DFT results

* ε-NNb (space group P63/mmc, no. 194), at 1.5 GPa: PBEsol near-Fermi-level density of states (DOS, window half-width ≈ 0.2 eV) 0.561 states/eV per atom
* Co2Pt (space group P-3m1, no. 164), +2% biaxial strain in the (0001) plane: WC near-Fermi-level density of states (DOS, window half-width ≈ 0.2 eV) 0.912 states/eV per atom, average electron speed at the Fermi level 3.796 10⁵ m/s, spin polarization near the Fermi level -60.07 %, highest spin magnetic moment among all atomic sites 1.816 Bohr magnetons, orbital magnetic moment μ_L of the most magnetic species 0.107 Bohr magnetons, energy difference ΔE with respect to the unstrained lattice 14.84 meV per atom
* Pt4CoCu5 (space group C2/m): r2SCAN near-Fermi-level density of states (DOS, window half-width ≈ 0.2 eV) 0.517 states/eV per atom, spin polarization near the Fermi level -25.82 %, highest spin magnetic moment among all atomic sites 2.184 Bohr magnetons
* HgIrS4 (space group P2/m, no. 10): r²SCAN+D3(BJ)-ATM+SOC near-Fermi-level density of states (DOS, window half-width ≈ 0.2 eV) 0.455 states/eV per atom